* w-aluminium nitride, Al-site Cr, neutral defect with 3 unpaired electrons: HSE06 hybrid DFT (remark: from a small supercell, whose images affect the defect strongly; the force constants are rough) smallest eigenvalue of the on-site force-constant matrix of Cr 17.0 eV/Å², on-site force constant of Cr along the intermediate principal axis 18.0 eV/Å², on-site spring constant k_max of chromium in the direction of greatest stiffness 22.3 eV/Å²